DFT-LDA run on iron cobalt boride (FeCoB2) (P21/m), +3% strain along the [100] axis, no transverse cell relaxation finished: magnetic moment = 0.27 μ_B/atom